Simulation summary

compound	symmetry	method	result
rhombohedral CrMoO3	No. 148	r2SCAN+U	elastic constant (C11) 299 GPa; elastic constant (C12) 143 GPa; elastic constant (C13) 182 GPa; elastic constant (C33) 323 GPa; elastic constant (C44) 137 GPa; elastic constant (C14) -25.4 GPa
triclinic C8H10O4	No. 2	r2SCAN+rVV10	formation energy -0.45 eV per atom
monoclinic B2MoNi	No. 11	r2SCAN	resistivity times mean free path along worst axis 18.9 ×10⁻¹⁶ Ω m²
triclinic Ba3Fe3N5	No. 2	r2SCAN	states at the Fermi level 0.19 per eV per atom